Simulation summary

monoclinic Ga₂O₃, Br at the O position, 3-fold Ga-coordinated O site, mean distance 1.91 Å, total magnetic moment 1 μB for q = +2 and 0 μB for q = +1 by HSE06 (remark: one charge is never the lowest (negative U); the host also self-traps holes; from an extrapolated curve; such barriers missed their lab check, and real ones can be far lower) -> Marcus capture barrier (hole capture at charge +1) 0.19 eV
slab model of the orthorhombic Pca21 HfO₂ (001) surface (free-standing, 6 cation layers), bulk polarization along c, both surfaces with 1 HF adsorbed apiece per 26 Å² cell, surface polarity assigned as cleaved by HSE06 on r2SCAN+rVV10 geometries (remark: not checked against measurements; the film left that phase as it relaxed, and what it became depends on the search; rough, as the bare film leaves this phase) -> energy change from the bare film (per HF taken up, negative if favorable) -2.245 eV
amorphous Ga-Zn oxide (Ga:Zn = 5:1), Ga atom (bonded to 5 O; 3.39 Å from the defect) at an O vacancy with one H 2.1 Å away (charge -1; as H on metal; the missing O was bonded to 3 Ga; the metals nearest to the vacant site are Ga at 1.5 Å, Ga at 1.6 Å, Ga at 2.1 Å, Ga at 3.2 Å and Zn at 3.3 Å) by r2SCAN (remark: such values missed their lab check; a learned potential made the glass; metals trap two of the electrons) -> quadrupole coupling C_Q of ⁷¹Ga 26.4 MHz, field-gradient asymmetry η 0.27
Pt₂Si₂Y in I4/mmm by r2SCAN (remark: not checked against measurements; the lattice has imaginary phonons at 295 K in one or more functionals) -> product ρλ of resistivity and mean free path (constant mean free path, along a) 12.7 ×10⁻¹⁶ Ω m², product ρλ of resistivity and mean free path (constant mean free path, along c) 9.07 ×10⁻¹⁶ Ω m², product ρλ of resistivity and mean free path (constant mean free path, averaged over directions) 11.2 ×10⁻¹⁶ Ω m²
AbC BcA-stacked parallel MgCl₂-on-ZrS₂ heterobilayer, site order bottom to top, uppercase = anion, coherently strained layers by r2SCAN+rVV10 (remark: not checked against measurements) -> energy relative to AbC AbC stacking 7.24 meV per unit cell, interlayer spacing between the facing atomic planes 3.153 Å, electrostatic potential step (vacuum above minus below) 57.9 mV, interlayer shear mode of rigid layers 16.7 cm-1, interlayer breathing mode of rigid layers 40.1 cm-1, electron transfer from the lower layer to the upper -1.53 ×10¹² cm⁻²
wurtzite GaN in P63mc, Be on Ga's site next to a vacancy of N, net spin 1 μB at charge +1 and 0 μB at charge 0 by DD-r2SCAN (remark: one charge is never the lowest (negative U); such values missed their lab check) -> emission width at 0 K (electron capture at charge +1) 0.42 eV
AsGa, Cl at an interstitial site, charge +1, defect conc. 1E20 cm-3, w/o free-carrier scattering by r2SCAN + T-matrix and Boltzmann transport (remark: this method missed its lab check on dopants that give free carriers; the defect's scattering is probably a little low; rough, as an atom is too loosely held to be harmonic) -> lattice thermal conductivity at 300 K (with only the defect's force-constant change, as if it had no mass) 24.8 W/(m K)
decomposition of SiH₃N(CH₃)₂* to N(CH₃)₂* + SiH₃* on Cp-covered Ni/Si-terminated NiSi(111) at 1.9 Cp/nm², surface cell area 1.54 nm² by r2SCAN+rVV10//rev-vdW-DF2 (remark: the same calculation in rev-vdW-DF2 missed its lab check on clean surfaces' barriers; a lower path, on which other bonds change too, may exist; any barrier to entering the layer is left out) -> energy of the transition state relative to the gas-phase reactant -0.49 eV
N vacancy with added O near the HfO₂/GaN(0001) interface, interface 1 (HfO₂ on Ga-polar GaN(0001)), 1.5 Å into the GaN by HSE06 (remark: one site in one model; the defect moves or rebonds away from this site; includes a wider rearrangement of the stack; not checked against measurements) -> binding energy (positive if bound) relative to a free O atom (charge +1 before and after) 5.92 eV, binding energy (positive if bound) relative to a free O atom (Fermi level at the VBM of GaN) 2.57 eV, binding energy (positive if bound) relative to a free O atom (Fermi level at mid-gap of GaN) 5.78 eV
intermediate of the gas-phase ligand exchange Ta(N(CH3)2)5 + Al(CH3)3 → Ta(N(CH3)2)4(CH3) + Al(N(CH3)2)(CH3)2, total spin 0, having both the existing and the new bonds by ωB97X-D3(BJ) -> Al-N distance (bond that the reaction forms) 1.94 Å, Al-N Mayer bond order (bond that the reaction forms) 0.61
amorphous InGaZnO4 with 6.9 OH per nm², C atom (in C8H23N2Si; bonded to 2 H, N and C; one of 4 alike) of reacted SiH2(NEt2)2 (turned into C8H23N2Si (with H from the slab, on Ga and O)), coverage 0.43 per nm² by r2SCAN+rVV10 (remark: one small patch, and a learned potential made the glass; the surface is metastable, as it has a lower form; other products may be lower) -> shortest bond length C-H 1.09 Å, longest bond length C-H 1.10 Å, bond length C-N 1.48 Å, bond length C-C 1.52 Å, height above the adsorbate-free surface's top heavy atom 1.1 Å
TaF5 adsorbed on Al-terminated Al3Ta(110) precovered with 7.2 CH3 per nm², 1.4 nm² cell by rev-vdW-DF2 (remark: an adsorbed state may be short-lived; the layer has a lower arrangement that the search missed) -> net Bader charge on the adsorbate -1.60 e, work function change on adsorption 0.10 eV, highest harmonic wavenumber of the adsorbate 585 cm-1